crystal	case	method	remark	result
a-In–Ga–Zn–O with cation ratio In:Ga:Zn = 3:1:2	O atom (bonded to 2 In and 1 Ga at 1.85 to 2.17 Å), defect-free, quenched sample 4	LAK on r2SCAN geometries	such values missed their lab check; a learned potential made the glass	C_Q (e²qQ/h) of ¹⁷O 4.06 MHz
adsorbed CH3I on bare Cu(111)	coverage 1.14 per nm², intact	r2SCAN+rVV10	this method missed its lab check	electronic adsorption energy ΔE_ads, exothermic negative -0.74 eV
the gas-phase reaction WOCl → WCl + O	-	r2SCAN-D4//PBE0-D3(BJ)	not checked against measurements	molar enthalpy of reaction at 298 K 732.5 kJ mol⁻¹
amorphous Si3N4 film surface with NH2 and NH site densities of 4.3 and 4.3 nm⁻², respectively	reaction CF3C2H4SH → C3H4F3S* + H* (by S-H scission, opening one of the surface's Si-N bonds), 1.16 nm² cell, gas at 10 Pa	transition-state theory on ωB97M-V//r2SCAN+rVV10	r2SCAN+rVV10 missed its lab check on sticking probabilities; its edge-sharing tetrahedra may be unusually reactive; one patch of a glass that a learned potential made; the slab has a lower form; with estimated vibrations	lg(k/s⁻¹) for the reaction starting from the adsorbed state, 250 °C 3.6
Mo(110), with half a layer of O in threefold hollows (2×1)	surface Mo atom (bonded to 2 O and 10 Mo, and to Ge of the adsorbate; 1.1 Å below the adsorbate-free surface's top heavy atom) beside reacted GeH4 (split into GeH3 (on Mo) and H (on Mo)), coverage 0.89 per nm²	RPBE ΔSCF on r2SCAN+rVV10 geometries	its lab check passed, but had no case like this; other products may be lower	EB(Mo 3d5/2) (EF = 0, calibrated to one experimental line) 228.19 eV; Mo 3d5/2 binding energy shift relative to the substrate peak 0.29 eV
amorphous Al2O3 with 7.2 OH per nm²	surface Al atom (bonded to 5 O, and to Cl of the adsorbate; 2.0 Å below the adsorbate-free surface's top heavy atom) beside the adsorbed product of the step O-H* + HfCl4 → O-HfCl3* + HCl, coverage 0.90 per nm²	HSE06 ΔSCF on r2SCAN+rVV10 geometries	its lab check passed, but had no case like this; one small patch, and a learned potential made the glass; the surface is metastable, as it has a lower form; its calibration, in a metal, may not carry over; the product may have lower forms	Al 2p3/2 binding energy (referenced to the vacuum level of the adsorbate-free surface, calibrated to one measured line) 79.65 eV
hydrogen transfer from adsorbed HCO to the Si-terminated (10-11) surface of hexagonal MoSi2 to form adsorbed CO	-	rev-vdW-DF2	not checked against measurements	energy of reaction with all species adsorbed separately -0.05 eV
H/O/TiN(111) with a full O layer on the next-layer N sites and an H:O ratio of 1:3, H sitting on O	reaction SiMe2(NMe2)2 → SiC6H18N2(H)* (in which the surface's O-H bond parts, with what it took from the surface in brackets; SiMe2(NMe2)2 = bis(dimethylamino)dimethylsilane), 0.93 nm² cell, gas at 10 Pa	transition-state theory on rev-vdW-DF2//r2SCAN+rVV10	this method missed its lab check on sticking probabilities; no saddle was found	log10 of forward reaction events per site per second at 250 °C, disregarding the reverse reaction 4.3
Br + Sr system (two neutral atoms in free space)	lowest electronic state found, classical scattering by the repulsive part of the potential, by centre-of-mass energy	scalar-relativistic MP2	not checked against measurements	momentum transfer cross-section σmt at a collision energy of 100 eV 5.01 Å²; momentum transfer cross-section σmt at a collision energy of 300 eV 2.95 Å²; momentum transfer cross-section σmt at a collision energy of 1000 eV 1.52 Å²; momentum transfer cross-section σmt at a collision energy of 3000 eV 0.800 Å²
a-In–Ga–Zn–O with cation ratio In:Ga:Zn = 1:2:1	O atom (bonded to 2 In, 1 Ga and 1 Zn; 3.43 Å from the defect) at interstitial H (charge +1; as a hydroxyl; nearest metals Ga at 2.5 Å, Ga at 2.5 Å, In at 2.6 Å, Ga at 2.9 Å and Ga at 3.3 Å)	DFT-r2SCAN	not checked against measurements; a learned potential made the glass; without the cell's charged background, about 0.2 eV higher per unit of positive charge; with the core hole its sign may differ	O 1s binding energy shift without final-state effects, relative to the O average in the defect-free film -0.18 eV; O 1s binding energy shift in the initial-state approximation, relative to the same atom without the defect -0.43 eV
polar orthorhombic (Pca21) Hf0.5Zr0.5O2 with Ca on 3.12% of the cation sites and compensating vacancies on 1.56% of the O sites	(001) film at +3% biaxial strain, one quasi-random Zr16Hf15CaO63 cell, lowest unconstrained path found for polarization reversal in 32 formula units	HSE06 on r2SCAN+rVV10 geometries	-	calculated VBM–CBM gap (at the transition state) 5.1 eV
fluorite-type NiSi2	Rh_Ni center	DFT-PBEsol	not checked against measurements	diagonal component of the isotropic elastic dipole tensor, P11 = P22 = P33 (positive for lattice expansion) 4.7 eV